First-principles data

r²SCAN gives an O atom (bonded to 3 In and 1 Zn; 3.58 Å from the defect) at interstitial H (charge -1; as a hydroxyl; nearest metals Zn at 2.5 Å, Ga at 2.5 Å, Zn at 2.5 Å, In at 2.6 Å and In at 2.8 Å) in a-InGaZnO (In:Ga:Zn = 3:1:1) (remark: such values missed their lab check; a learned potential made the glass; it may ionize in a larger cell; metals trap two of the electrons, and in HSE06 such forms are almost never as stable as charge +1; includes a lasting rearrangement of the glass; the sign means little, as η is near 1) a ¹⁷O quadrupole coupling constant (C_Q) of -2.46 MHz and a quadrupolar asymmetry of 0.98.

DD-r²SCAN gives substitutional nickel in C [Fd$\bar{3}$m] (most stable geometry for each charge state) (remark: the spin is unsure) a V$_{rel}$ (q = 0) of 8.1 Å3, a slope of the defect formation energy versus biaxial strain in the (001) plane (tensile positive) for charge state 0 of -423 meV/%, a lowest slope of formation energy vs. tensile strain among defect orientations, uniaxial stress along [110], charge 0 of -257 meV/% and a strain derivative of the defect formation energy for uniaxial stress along [110] (tensile strain positive), charge state 0, maximum over defect orientations of -162 meV/%.

optB88-vdW//rev-vdW-DF2 gives CH$_2$CHCH/Mo(110) (remark: the same calculation in rev-vdW-DF2 missed its lab check) a formation energy referenced to gas-phase CH$_4$ and H$_2$ of 1.54 eV.

ωB97M-V//ωB97X-D3(BJ) predicts that gaseous GeMe3(vinyl) (name: trimethyl(vinyl)germane) has a C 2p character of the orbital vacated on vertical ionization of 91 %, a Ge 4p character of the orbital vacated on vertical ionization of 4 % and a r.m.s. radius of the orbital that loses an electron on vertical ionisation of 2.1 Å.

B3LYP-D4/C-PCM gives the aqueous-phase Ge–Ge cleavage reaction of GeH(GeH$_3$)F-GeH$_3$ (a cluster model for Ge) with HF (with 3 extra explicit water molecules and 1 M etchant, via an associative route) (remark: this method missed its lab check; ωB97M-V's barriers for Ge and SiGe are far above those from measured etch rates) a ΔG(lower → upper point) at T = 25 °C using the barrier-determining pair from ωB97M-V of 155.4 kJ mol⁻¹.

r²SCAN predicts that a Ga atom (bonded to 4 O; 2.56 Å from the defect) at an O vacancy (charge +2; the missing O was bonded to 1 In, 1 Ga and 2 Zn; nearest metals Zn at 2.1 Å, In at 2.5 Å, Ga at 2.6 Å, Zn at 2.7 Å and Zn at 3.5 Å) in a-InGaZnO (In:Ga:Zn = 4:2:3) (remark: not checked against measurements; a learned potential made the glass; includes a lasting rearrangement of the glass; without the cell's charged background, about 0.2 eV higher per unit of positive charge; with the core hole its sign may differ) has an initial-state Ga 1s core-level binding energy shift relative to the Ga average in the defect-free film of 0.25 eV and an initial-state contribution to the Ga 1s binding energy shift, referenced to the same atom with no defect present of 0.29 eV.

r²SCAN+rVV10 gives the reaction Si3H8(g) → Si2H5* + SiH3* (dissociative adsorption) at neighbouring atoms of two dimers in one row (bare Ge and bare Ge) on otherwise H-terminated Si(001)-(2×1) (slab model with a 2.36 nm² lateral cell) a ZPE shift of the forward reaction barrier, from the adsorbed state of 0.01 eV, a ZPE correction to the transition state energy, referenced to the separated reactants of 0.03 eV, a zero-point vibrational contribution to ΔE$_{ads}$ in the pre-reaction state of 0.01 eV and a zero-point energy correction to the reaction energy from the separated reactants to the product of 0.06 eV.

r²SCAN-D4//ωB97X-D3(BJ) gives the gas-phase dissociative ionization e⁻ + GaHMeCl → GaHCl⁺ + CH3 + 2 e⁻ (remark: not checked against measurements) a thermochemical threshold E$_{th}$(0 K) of 10.62 eV.

rev-vdW-DF2 gives WCl$_5$/W(110) (remark: this method missed its lab check on binding energies; some starts fell apart, so it may be short-lived) an adsorption Gibbs free energy ΔG$_{ads}$(T, p) at T = 200 °C and p = 10 Pa, harmonic approximation of -4.25 eV, an adsorption Gibbs free energy ΔG$_{ads}$(T, p) at T = 300 °C and p = 10 Pa, harmonic approximation of -3.96 eV and an adsorption Gibbs free energy ΔG$_{ads}$(T, p) at T = 400 °C and p = 10 Pa, harmonic approximation of -3.68 eV.

r²SCAN+rVV10//rev-vdW-DF2 gives IrCl(CO)$_3$(ads) on IrAl(110) with Al/Ir termination (remark: the same calculation in rev-vdW-DF2 missed its lab check; some starts fell apart, so it may be short-lived) a chemisorption or physisorption energy (negative if bound) of -3.49 eV and a formation energy relative to Ir(s), CH$_4$(g), H$_2$O(g), HCl(g) and H$_2$(g) of 3.70 eV.

CCSD(T)//ωB97X-D3(BJ) predicts that dissociative electron capture by Ru(NH$_2$) to form Ru + NH$_2$⁻ in the gas phase (remark: not checked against measurements; an atom's spin-orbit lowering may be too small) has a thermochemical threshold E$_{th}$(0 K) of 1.92 eV.

transition-state theory with Eckart tunneling on ωB97M-V//ωB97X-D3(BJ) predicts that MoO$_2$Br$_2$ + H$_2$O$_2$ → MoO$_2$(OOH)Br + HBr (gas-phase protonolysis) (remark: this method missed its lab check on rates) has a log10 of the per-collision reaction probability at 100 °C in the high-pressure limit of -11.6, a log10 of the per-collision reaction probability at 200 °C in the high-pressure limit of -10.3, a log10 of the per-collision reaction probability at 300 °C in the high-pressure limit of -9.5 and a log10 of the per-collision reaction probability at 400 °C in the high-pressure limit of -8.9.

DLPNO-CCSD(T)/CBS//B3LYP-D4 plus ωB97M-V/SMD solvation with no outer waters gives H$_3$SiO$_4$⁻ binding to [Sc(H$_2$O)$_7$]³⁺ in water to give [Sc(H$_3$SiO$_4$)(H$_2$O)$_5$]²⁺ with release of 2 H$_2$O (ligand, in any protonation state: silicate) (remark: the same calculation in ωB97M-V/SMD missed its lab check; the method's mean absolute error on like measurements is 9.5 log units) a log10 of the association constant at 25 °C of 20.6.

r²SCAN gives the polar orthorhombic Pca2_1 phase of ZrO$_2$ with 12.5% of its cations replaced by La plane by plane in adjacent planes normal to its a axis and 3.12% of its O sites vacant for charge compensation (zero external stress, Zr$_{28}$La$_4$O$_{62}$ periodic cell, one domain, index 1 for the long axis and 3 for the polar axis, pointing along P relative to fluorite) (remark: not checked against measurements; a more distorted form of the stress-free polar phase is lower) a stiffness coefficient C11 of 262 GPa, a stiffness coefficient C22 of 316 GPa, a stiffness coefficient C33 of 347 GPa, a stiffness coefficient C23 of 116 GPa, a stiffness coefficient C13 of 93 GPa and a stiffness coefficient C12 of 106 GPa.

scalar-relativistic r²SCAN predicts that the scandium–cobalt neutral-atom pair in isolation (lowest state found, V(r)/(Z_1Z_2e²/4πε_0r)) (remark: not checked against measurements; r2SCAN's free Co atom has a configuration that isn't the lowest in CCSD(T)) has a φ(r = 0.8 Å) of 0.0155, a φ(r = 0.9 Å) of 0.0100, a φ(r = 1 Å) of 0.00642, a φ(r = 1.1 Å) of 0.00390, a φ(r = 1.2 Å) of 0.00214 and a φ(r = 1.3 Å) of 0.000969.

PBE0-D3(BJ) on r²SCAN+rVV10 geometries gives the reaction Si-O + HBr → Si-Br + H-O of one molecule with one Si-O bond in a-Si$_2$N$_2$O (for one 1.62 Å Si–O bond selected for low transition-state energy, attacked Si coordinated by 2 O and 2 N, leaving O by 2 Si, Si–O–Si angle 120°) (remark: barely checked against measurements; a learned potential made the glass; probably about 0.2 eV too low, to judge by coupled cluster on molecules; the attacked bond doesn't fully break; a higher saddle may lie on the way) an E$_{TS}$ (vs. free gas + empty glass) of 0.60 eV and a reaction barrier measured from the molecule's most stable state beside the bond of 0.37 eV.

PBEsol ΔSCF on r²SCAN+rVV10 geometries predicts that a surface Zn atom (bonded to 3 O, and to N of the adsorbate; 1.1 Å below the adsorbate-free surface's top heavy atom) beside the adsorbed product of the step OH* + aniline → NHPh* + H2O on hydroxylated wurtzite ZnO(0001), with 5.6 bridging OH per nm² (coverage 0.92 per nm²) (remark: the slab has an unscreened polarization field; the slab's own field lowers the top's lines by roughly 0.2 eV against the substrate's; the product may have lower forms) has a Zn 2p3/2 core-level shift with respect to the substrate line of 0.14 eV.

r²SCAN predicts that Hg on Hf's site in monoclinic HfO2 [P21/c] (in its lowest form at each charge) (remark: the supercell may bias an open shell's anisotropy; not checked against measurements) has a slope of defect formation energy vs. (001) biaxial tensile strain, charge state -1, Fermi level at VBM of -188 meV/% and a ∂E$_{form}$/∂ε for [100] uniaxial loading with free lateral relaxation, tensile strain positive, charge -1, Fermi energy at the VBM of -89 meV/%.

harmonic transition-state theory on optB88-vdW//rev-vdW-DF2 gives the reaction Ru(dmbd)(CO)3* → Ru(dmbd)(CO)2* + CO* on Ru(0001) precovered with 10.1 H per nm² (1.59 nm² cell, dmbd: 2,3-dimethylbutadiene) (remark: the same calculation in rev-vdW-DF2 missed its lab check on clean surfaces' barriers; the search may have missed a lower arrangement of the layer; may be too fast, as any rise to the separated fragments isn't counted) a lg(k$_{fwd}$/s⁻¹) at 200 °C of 11.0, a lg(k$_{fwd}$/s⁻¹) at 300 °C of 11.4, a lg(k$_{fwd}$/s⁻¹) at 400 °C of 11.7 and a log10(reaction probability per collision from the gas) at 300 °C, site blocking by the layer ignored of 0.0.

rev-vdW-DF2 gives the reaction Al(CH3)(Cp)* → Al(CH3)* + (Cp)* on Al-terminated Al3Ti(110) (remark: this method puts whole depositions too far uphill) a Δ$_r$E for separately adsorbed species of -0.05 eV.

optB86b-vdW on r²SCAN geometries predicts that Li migration by the vacancy mechanism in WC [P-6m2] (on W's site, paired with a vacancy of W) (remark: the same calculation in r2SCAN missed its lab check) has a Q at fixed vacancy concentration of 2.45 eV.

r²SCAN gives Ga on Mg's site in MgO [Fm-3m] (charge -1, atom: O with 5 Mg at 1.95 to 2.11 Å and 1 Ga at 2.32 Å, 2.3 Å from the defect) a net Bader charge on O in the ground state of -1.64 e and a change in O Bader charge relative to the perfect crystal of 0.03 e.

binary-encounter-Bethe (BEB) theory on Hartree-Fock orbitals with an ωB97M-V threshold predicts that gaseous Se(NH2) (name: amidoselenium) (remark: not checked against measurements; its ionization threshold is unsure) has a total electron ionization cross section at 10 eV of 0.286 Å², a total electron ionization cross section at 12 eV of 0.960 Å², a total electron ionization cross section at 15 eV of 1.95 Å², a total electron ionization cross section at 20 eV of 3.46 Å², a total electron ionization cross section at 30 eV of 5.38 Å² and a total electron ionization cross section at 50 eV of 6.74 Å².

harmonic transition-state theory on optB88-vdW//rev-vdW-DF2 predicts that Ti(C$_2$H$_5$)(CH$_3$)Cl$_2$* → Ti(CH$_3$)Cl$_2$* + C$_2$H$_5$* on the Al-terminated γ-TiAl (110) surface (remark: the same calculation in rev-vdW-DF2 missed its lab check on barriers) has a lg(k$_{fwd}$/s⁻¹) at 200 °C of 6.5, a lg(k$_{fwd}$/s⁻¹) at 300 °C of 7.8, a lg(k$_{fwd}$/s⁻¹) at 400 °C of 8.7 and a log10 of the reverse rate coefficient in s⁻¹ per surface site at 300 °C, for unit coverages of the reacting species of 9.0.

r²SCAN+rVV10 gives the reaction Si-O + H2 → Si-H + H-O of one molecule with one Si-O bond in carbon-doped oxide (SiCOH) with two CH3 for every three Si (amorphous Si$_{27}$C$_{18}$O$_{45}$H$_{54}$ model) (averaged over 3 representative bonds) (remark: this method missed its lab check on reaction energies; the glass is a bond-switching model) a ΔE$_{rxn}$ (vs. free molecule + empty glass, negative = favourable) of 1.21 eV.

r²SCAN on r²SCAN+rVV10 geometries gives a C atom (in C2H3O; bonded to O and C, and to 3 Ta of the surface) of reacted acetic acid (split into C2H3O (on Ta) and OH (on Ta)) on bare Ta(110) surface (surface coverage 0.81 nm⁻²) (remark: other products may be lower) a net Bader charge of the carbon atom in the ground state of -0.38 e, a Bader charge of C with the core hole (hole charge included) of -0.85 e and a Bader electron gain ΔN of the adsorbate in response to core ionization (overestimates the transferred charge) of 0.84.

transition-state theory on HSE06-D3(BJ)//r²SCAN+rVV10 gives the reaction O-H* + MoO2Cl2 → O-MoO2Cl* + HCl at a full inhibitor layer of pivalic acid (bound by tBuCOOH + OH* → C5H9O2* + H2O; 3.6 per nm²), less one molecule per cell, on amorphous Al$_2$O$_3$ with 7.2×10¹⁴ OH/cm² (10 Pa gas pressure, 1.11 nm² cell) (remark: not checked against measurements; from a constrained structure, not a true saddle; one patch of a glass that a learned potential made; the slab has a lower form; the true top may be higher; with estimated vibrations) a lg(r$_{net}$ / s⁻¹) per site, competing pathways excluded, T = 250 °C of 0.5, a lg(r$_{net}$ / s⁻¹) per site, competing pathways excluded, T = 400 °C of 0.4 and a lg(r$_{net}$ / s⁻¹) per site, competing pathways excluded, T = 550 °C of 0.3.

HSE06 predicts that a gallium self-interstitial in zinc-blende GaP [F$\bar{4}$3m] (charge 0, spin 1/2, about Cs symmetry, nucleus: P with 5 Ga at 2.37 to 2.62 Å, 2.43 Å from the atom with the most spin, mean of 2 alike) (remark: this charge is never the stable one; the state is in doubt) has a net spin within the atom's Voronoi cell of 0.038 electrons, a s-orbital spin population in the atom's PAW sphere of 0.008 electrons, an atomic p spin population ρ$_p$ (PAW sphere) of 0.011 electrons and a d contribution to the site's PAW-sphere spin magnetisation of 0.003 electrons.

ωB97M-V//ωB97X-D3(BJ) predicts that H-atom loss on electron ionization of gaseous AlH$_2$(NiPr$_2$) (products: AlH(NiPr$_2$)⁺ + H + 2 e⁻) (remark: not checked against measurements) has a thermochemical threshold E$_{th}$(0 K) of 9.41 eV.

PBE0-D3(BJ)/SMD//B3LYP-D4 predicts that the aqueous cleavage of the In-O bond of In(OH)2(H2O)-OIn(OH)2(H2O) (a cluster model of In2O3) by NH2OH (by its O) (3 further explicit waters, etchant at 1 mol/L, a path on which the metal first binds the new group) (remark: this method missed its lab check; includes the metal's uptake of water; the metal may hold too few waters; forms with a further bridge, which can be much lower, were left out) has a Gibbs free energy of the reactant complex relative to the separated reactants at 25 °C of -25.2 kJ mol⁻¹, a Gibbs free energy of the first transition state (In-O bond formation) relative to the separated reactants at 25 °C of -5.4 kJ mol⁻¹, a Gibbs free energy of the first intermediate (bond intact, new non-water ligand on the metal) relative to the separated reactants at 25 °C of -21.9 kJ mol⁻¹, a ΔG(separated reactants → Int2) at 25 °C, with the bond still intact and a new ligand other than water on the metal of -34.0 kJ mol⁻¹, a Gibbs free energy of TS3 (In-O bond cleavage) relative to the separated reactants at 25 °C of -6.7 kJ mol⁻¹ and a relative Gibbs energy of the post-reaction complex (25 °C, separated reactants as zero) of -16.2 kJ mol⁻¹.

r²SCAN+rVV10 with PBEsol's Born charges and ε∞ gives a Ruddlesden-Popper Sr$_3$Ti$_2$O$_7$ supercell (2 f.u.) in which Ba replaces 4 of the Sr atoms (lowest arrangement found, stress-free, space group Fmm2, the ideal Ruddlesden-Popper cell's axes a ≤ b, single domain at 0 K and fixed strain) (remark: this method missed its lab check; functionals disagree on whether it's polar; seems to include a switch that may be irreversible; the cell is polar, so this may be a frozen ferroelectric's response) a secant permittivity along b between ±1 MV/cm of 198, an induced polarisation along the b axis at 1 MV/cm, in the stiffer sense of 7.47 μC/cm2, a dielectric energy density at 1 MV/cm applied in the less easily polarised sense of the b axis of 3.13 J/cm³, an induced dipole moment per unit volume at 1 MV/cm along the dielectrically softer sense of b of 27.49 μC/cm2 and an energy storage density at 1 MV/cm along b, in the softer direction of 3.04 J/cm³.

GGA-PBEsol gives (Mg, Si)-codoped w-AlN with Mg on 16.7% and Si on 16.7% of cation sites ((0001) film, -2% epitaxial strain, one Al$_{32}$Mg$_8$Si$_8$N$_{48}$ SQS supercell) (remark: the same calculation in r2SCAN+rVV10 missed its lab check) a high-frequency dielectric constant perpendicular to the c axis of 4.55 and an ε$_∞$ parallel to c of 4.83.